{"formula": "amorphous SiO2 film surface with an areal OH density of 4.1/nm²", "case": "reaction [C2H3O2]* + RuCp2 → C5H5* + [C2H3O2]Ru(C5H5) (RuCp2 = bis(cyclopentadienyl)ruthenium) at a full inhibitor layer of acetic acid (bound by AcOH + OH* → C2H3O2* + H2O; 3.4 per nm²), less one molecule per cell,, 1.45 nm² cell, gas at 10 Pa", "xc": "transition-state theory on HSE06-D3(BJ)//r²SCAN+rVV10", "remark": "not checked against measurements; from a constrained structure, not a true saddle; one patch of a glass that a learned potential made; the slab has a lower form; with estimated vibrations", "log10 of the site-normalised net rate (s⁻¹) at 150 °C, parallel reactions not considered": -31.9, "log10 of the site-normalised net rate (s⁻¹) at 250 °C, parallel reactions not considered": -26.0, "log10 of the site-normalised net rate (s⁻¹) at 350 °C, parallel reactions not considered": -21.9}
{"formula": "Ru", "sg": "P63/mmc", "case": "cleavage on the (0001) plane, cut between atomic planes 2.13 Å apart", "xc": "r²SCAN", "rigid decohesion energy at an opening of 1.05 Å [J m-2]": 3.420, "rigid decohesion energy at an opening of 1.4 Å [J m-2]": 4.313, "rigid decohesion energy at an opening of 1.9 Å [J m-2]": 5.119, "rigid decohesion energy at an opening of 2.6 Å [J m-2]": 5.614, "rigid decohesion energy at an opening of 3.6 Å [J m-2]": 5.821, "unrelaxed cleavage energy at full separation [J m-2]": 5.877}
{"formula": "CH3NC/CoSi(100) with mixed Co/Si termination", "xc": "r²SCAN+rVV10//rev-vdW-DF2", "remark": "the same calculation in rev-vdW-DF2 missed its lab check; the slab's lower magnetic state isn't used", "E_form (ref. CH4(g), NH3(g), H2(g)) [eV]": 2.62}
{"formula": "splitting of the silicon–nitrogen bond of Si(OH)2-NH in the Si(OH)2NH(SiH2NH)3 ring, a molecular model of silicon nitride, on reaction with HF2⁻ in water", "case": "3 further explicit waters, etchant at 1 mol/L, associative path", "xc": "PBE0-D3(BJ)/SMD//B3LYP-D4", "remark": "this method missed its lab check", "Gibbs free energy of the product complex relative to the separated reactants at 25 °C [kJ mol⁻¹]": -24.8}
{"formula": "single F-for-O substitution in an amorphous InGaZnO4 model obtained by cooling at 3 K ps⁻¹", "case": "at an O site originally bonded to Ga at 1.84 Å, In at 2.06 Å, In at 2.12 Å, Fermi level at the conduction band minimum, against ½F2 and ½O2", "xc": "HISS", "remark": "a learned potential made the glass; not checked against measurements; one site in one model", "formation energy in charge state +1 [eV]": -0.17, "formation energy in charge state -1 [eV]": 0.75}
{"formula": "cyclic CH2CH2CH2CH2CH2CH adsorbed on the Ir(111) surface", "xc": "rev-vdW-DF2", "closest C(ads)–Ir(surf) contact [angstrom]": 2.16, "d_max(C-C) within the adsorbate [angstrom]": 1.53}
{"formula": "cyclic C(CO)CCHCHCH adsorbed on the Pt(111) surface", "xc": "optB88-vdW//rev-vdW-DF2", "remark": "the same calculation in rev-vdW-DF2 missed its lab check", "E_form (ref. H2O(g), CH4(g), H2(g)) [eV]": 7.09}
{"formula": "the reaction MoOF* → MoF* + O* on Mo(110) precovered with 7.1 N per nm²", "case": "1.12 nm² cell", "xc": "rev-vdW-DF2", "remark": "this method puts whole depositions too far uphill; the layer rearranges into a higher form than its reference, and a lower one may exist", "ΔEr (each adsorbed species calculated separately) [eV]": -0.63}
{"formula": "V_O defect in amorphous In-Ga oxide, In/Ga = 1/2", "case": "mean over sites", "xc": "HSE06 (relaxed in HSE06)", "remark": "a learned potential made the glass; not checked against measurements; the RPA puts such levels lower in energy; some of its traps are shallow in r2SCAN, and may ionise in a larger cell", "Ec − ε(2+/0) [eV]": 0.09, "thermodynamic transition level ε(+2/0) measured downwards from the CBM, after any downhill hop in each charge state [eV]": -0.07, "E_CBM − E(+2/0) with both charge states at the same site [eV]": 0.26}
{"formula": "reaction Ni(dmap)* + H* → Ni* + Hdmap* on Ni(111)", "case": "Hdmap: 1-dimethylamino-2-propanol, dmap: 1-dimethylamino-2-propoxide", "xc": "r²SCAN+rVV10//rev-vdW-DF2", "remark": "the same calculation in rev-vdW-DF2 missed its lab check", "activation barrier with respect to the separately adsorbed reactants [eV]": 1.83}
{"formula": "one Ru atom filling a single Ti vacancy 1.3 Å beneath the Al-terminated (110) facet of Al3Ti", "xc": "BEEF-vdW on rescaled rev-vdW-DF2 geometries", "remark": "the same calculation in rev-vdW-DF2 missed its lab check on pure metals", "substitution energy of Ru for Ti relative to bulk Ru and bulk Ti [eV]": -0.27, "E_segr from a like site at 4.0 Å depth to this site (negative if exothermic) [eV]": -0.01}
{"formula": "the gas-phase dissociative electron attachment e⁻ + Al(MeCp)Me2 → AlMe2 + MeCp⁻", "xc": "PBE0-D3(BJ)//ωB97X-D3(BJ)", "remark": "not checked against measurements", "thermochemical threshold Eth(0 K) [eV]": 1.70}
{"formula": "gas-phase dissociation Sn(acac) → Sn + acac", "case": "acac: acetylacetonato", "xc": "B2GP-PLYP-D3(BJ)//ωB97X-D3(BJ)", "remark": "not checked against measurements; an atom's spin-orbit lowering may be too small", "bond dissociation energy at 0 K [eV]": 3.72}
{"formula": "amorphous phase of In-Ga-Zn-O with 3:1:1 cation stoichiometry", "case": "In atom (bonded to 5 O; 3.31 Å from the defect) at an O vacancy (charge 0; the missing O was bonded to 2 In and 1 Zn; nearest metals In at 1.7 Å, Zn at 1.8 Å, In at 1.9 Å, In at 3.3 Å and Zn at 3.3 Å)", "xc": "LAK on r²SCAN geometries", "remark": "such values missed their lab check, which had only other elements; a learned potential made the glass; it may ionize in a larger cell; includes a lasting rearrangement of the glass", "QCC C_Q for In-115 [MHz]": 86}
{"formula": "non-crystalline HfO2 layer over a non-crystalline InGa3Zn2O8 underlayer", "case": "O atom (bonded to 1 H at 0.97 Å, 1 Ga at 1.84 Å and 1 In at 2.19 Å; bonded to the added H; 2.3 Å into the amorphous InGa3Zn2O8 from the interface) at C on O's site with added H (charge +4; spin moment 1 μB; 1.0 Å into the amorphous InGa3Zn2O8 from the interface) in a stack", "xc": "HSE06", "remark": "one small model of the interface; includes a wider rearrangement of the stack; atoms move off their sites; a lower structure may be missing", "oxygen partial atomic charge (IAO scheme, ground state) [e]": -0.73}
{"formula": "gas-phase reaction IrCl(PF3)2 → Ir(PF3)2 + Cl", "xc": "a collision-limit estimate on CCSD(T)//PBE0-D3(BJ)", "remark": "not checked against measurements", "log10 of the upper limit to the high-pressure-limit rate constant (s⁻¹) at 200 °C": -29.6, "log10 of the upper limit to the high-pressure-limit rate constant (s⁻¹) at 300 °C": -21.3, "log10 of the upper limit to the high-pressure-limit rate constant (s⁻¹) at 400 °C": -15.4}
{"formula": "CH2CHC on Si-terminated tetragonal MoSi2(112)", "xc": "rev-vdW-DF2", "remark": "this method missed its lab check", "formation energy w.r.t. CH4(g) + H2(g) [eV]": 2.56}
{"formula": "decomposition of CH3CH* into CH3* + CH* on the Si-terminated (021) facet of TiSi2 in the C49 structure (cell axes a < c < b)", "xc": "RPBE//rev-vdW-DF2", "remark": "not checked against measurements", "ΔEr (each adsorbed species calculated separately) [eV]": -0.72}
{"formula": "amorphous HfO2 film surface with an areal OH density of 6.7/nm²", "case": "(cyclopentadienyl)tris(dimethylamido)hafnium adsorbed on a full inhibitor layer of trichloro(propyl)silane (bound by Si(nPr)Cl3 + H* → SiC3H7Cl2* + HCl; 2.5 per nm²), less one molecule per cell,, 1.19 nm² cell", "xc": "rev-vdW-DF2//r²SCAN+rVV10", "remark": "not checked against measurements; one patch of a glass that a learned potential made", "adsorption energy for molecular (undissociated) adsorption, negative if favourable [eV]": -0.97}
{"formula": "HfNi4P2", "sg": "P42/mnm, No. 136", "case": "r2SCAN structure", "xc": "LAK + Boltzmann transport with a constant mean free path", "remark": "the same calculation in r2SCAN missed its lab check", "Hall carrier concentration nH at 295 K (from the magnitude of the mean RH) [×10²² cm⁻³]": 7.66, "Hall mobility at 295 K divided by the mean free path in nm [cm²/(V s)]": 0.685}
{"formula": "gas-phase reaction TeMe2 + NH3 → TeMe(NH2) + CH4", "xc": "ωB97M(2)//PBE0-D3(BJ)", "remark": "not checked against measurements", "enthalpy change of the reaction at 298 K [kJ mol⁻¹]": 10.8}
{"formula": "O2 on the bare CoSi2(111) surface, terminated by a complete Si-Co-Si trilayer", "case": "coverage 0.91 per nm², reacted: split into 2 × O (on Si), 1 O-O bond opened", "xc": "r²SCAN+rVV10", "remark": "not checked against measurements; other products may be lower", "ΔE_ads, reactive, from the gas phase (exothermic < 0) [eV]": -6.03}
{"formula": "argutite (germanium oxide)", "case": "Na at an interstitial site (Na(i)), in the growth that favours it most, with chemical potentials relative to the elements of -1.99 eV for Na", "xc": "r²SCAN with HSE06 band edges", "remark": "a lower state may be missing; not checked against measurements", "defect formation energy ΔHD,q (q = +1, EF = EV) [eV]": 1.41, "formation energy with the Fermi level at midgap [eV]": 3.29}
{"formula": "amorphous GeSe2", "case": "reaction Se-Se + HF → Se-F + H-Se of one molecule with one Se-Se bond, at one 2.31 Å bond picked as typical, with the attacked Se bonded to 1 Se and 1 Ge, and the leaving Se to 1 Se and 1 Ge at an angle of 100° to the bond, at the transition state", "xc": "r²SCAN+rVV10", "remark": "a learned potential made the glass; the attacked bond doesn't fully break", "imaginary vibrational frequency with the remaining glass atoms frozen [1/cm]": 254, "internuclear distance r(Se–Se), attacked atom to leaving atom [angstrom]": 2.37, "distance of the molecule's fluorine atom from the attacked selenium atom [angstrom]": 2.07, "interatomic distance between the reacting molecule's F and the migrating H [angstrom]": 1.85, "distance between the leaving Se and the transferred H [angstrom]": 1.50}
{"formula": "ZnO(0001) (wurtzite, hydroxylated, bridging OH 5.6/nm²)", "case": "band of the Mo-O stretch of OH bonded to Mo and Zn (mixed with the skeletal bend at Zn bonded to four O; bend of OH bonded to three Zn; one mode per cell) at the reacting site after the step O-H* + MoO2Cl2 → O-MoO2Cl* + HCl, 1.1 nm² cell", "xc": "r²SCAN+rVV10", "remark": "such values missed their lab check in r2SCAN+rVV10; the slab has an unscreened polarization field; the product may have lower forms", "band position (harmonic approximation) [1/cm]": 484}
{"formula": "gaseous TiCpH2⁻", "case": "triplet, anion of: (cyclopentadienyl)dihydridotitanium", "xc": "ωB97X-D3(BJ)", "zero-point vibrational energy (ZPVE) [eV]": 2.505}
{"formula": "bond cleavage in Mo(NH2)F4* yielding Mo(NH)F4* and H* on the Mo/N-terminated (001) facet of β-phase Mo2N", "xc": "rev-vdW-DF2", "N-H separation at the saddle point for the dissociating bond [angstrom]": 1.37, "magnitude of the imaginary frequency at the transition state in the rigid-slab approximation [1/cm]": 1267, "q_Bader(ads) at the TS [e]": -1.44, "zero-point vibrational energy correction to the forward reaction barrier [eV]": -0.20}
{"formula": "initially bare anatase TiO2(101), after replacing 2.6 O per nm² by S", "case": "1.16 nm² cell", "xc": "r²SCAN+rVV10", "remark": "from a provisional projection", "mean S-Ti ICOHP for added sulfur bonded to 2 Ti [eV]": -4.29, "mean sulfur–titanium bond order (ICOBI) for added sulfur bound to 2 Ti": 1.03}
{"formula": "Lu-substituted wurtzite AlN (4.17% cation-site substitution)", "case": "stress-free, one quasi-random Al46Lu2N48 cell", "xc": "HSE06", "remark": "this method missed its lab check", "computed VBM–CBM gap (counting any defect levels) [eV]": 5.45}
{"formula": "ligand-exchange intermediate for MoO2I2(g) + AlCl3(g) → MoO2ClI(g) + AlCl2I(g)", "case": "singlet, with both the old and the new bonds", "xc": "PBE0-D3(BJ)//ωB97X-D3(BJ)", "remark": "not checked against measurements", "enthalpy relative to the separated reactants at 298 K [kJ mol⁻¹]": -45.2}
{"formula": "transition state of the gas-phase protolysis Rh(Me-amd)(CO)2 + CH3OH → Rh(CH3O)(CO)2 + HMe-amd", "case": "singlet path; HMe-amd: N,N'-dimethylacetamidine, Me-amd: N,N'-dimethylacetamidinate", "xc": "ωB97X-D3(BJ)", "unsigned imaginary frequency νi [1/cm]": 109, "Hirshfeld charge of the first reactant fragment [e]": -0.01}
{"formula": "substitutional defect P_S in an unsupported 2H-WS2 sheet one monolayer thick", "xc": "HSE06", "remark": "such values missed their lab check", "ε(0/1−) − Ev [eV]": 0.66, "Ec − ε(0/1−) [eV]": 1.71, "vacuum-referenced (0/-1) charge transition level [eV]": -5.46}